Simulation summary

compound, symmetry, method, remark, magnetic moment [μ_B/atom]
SnSO4, Pnma, DFT (r2SCAN), -, 0.00
LaCd2Zn2, I4/mmm, DFT (r2SCAN), -, 0.00
elpasolite Cs2NaSbCl6, -, HSE06+D3, -, 0.00
KBeBO3, Cc, r2SCAN+rVV10, -, 0.00
Er4Hf3O12, P-1, DFT (r2SCAN), 4f moments left out, 0.00
LiLa2FeO6, R-3, r2SCAN+U, -, 0.00
LiSr2ReN4, P21/m, r2SCAN+rVV10, -, 0.00
Ba3Mn2Cd4Sb6 (barium manganese cadmium antimonide), P-3m1, r2SCAN+rVV10, -, 0.00
Na2SnAs2, Cmc21, r2SCAN+rVV10, -, 0.00
cubic Na3SbS4, -, hybrid DFT (HSE06), -, 0.00
Th3ScPb3Bi intermetallic, Cm, DFT (PBEsol), -, 0.00
Ra2IF3, P-3m1, DFT (r2SCAN), -, 0.00
Mg4O3(CN2), R-3m, DFT (r2SCAN), -, 0.00
CaZrHg6 intermetallic, Fm-3m, DFT (PBEsol), -, 0.00
Li5TlB4 (lithium thallium boride), Pmm2, DFT (r2SCAN), -, 0.00
CsSi4(SeH)3Se7, P1, r2SCAN+rVV10, -, 0.00
ZrTe3 (zirconium telluride), P2_1/m, vdW-DF3-opt2, -, 0.00
K2Pd3O4 (potassium palladium oxide), R-3m, DFT (PBEsol), -, 0.00
KVWO6 (potassium vanadium tungsten oxide), P4_1, DFT (r2SCAN), -, 0.00
AuZrN2 (gold zirconium nitride), P6_3/mmc, DFT (r2SCAN), the magnetic order is undecided, 0.04
Sr3Au2Zn2P4, P-3m1, r2SCAN+rVV10, -, 0.00
Li3La7(BO3)8, P1, DFT (r2SCAN), -, 0.00
Li3PH(BH4), Cm, DFT (r2SCAN), -, 0.00
CsZn4GeAs2, P4/mmm, DFT (r2SCAN), -, 0.00
Sc2SeS2, C2/m, hybrid DFT (HSE06), -, 0.00
CsVF6, R-3, DFT (r2SCAN), -, 0.00
Fe3CoN (iron cobalt nitride), Pm-3m, DFT (r2SCAN), -, 1.98
Cd(NO3)Br, Pc, r2SCAN+rVV10, -, 0.00
ScTaO3F2, Pc, DFT (r2SCAN), -, 0.00
Mg4Pt3 intermetallic, P4/mmm, DFT (r2SCAN), -, 0.00
SrAl2GeO6, Cmcm, DFT (r2SCAN), -, 0.00
NaSH, P4mm, r2SCAN+rVV10, -, 0.00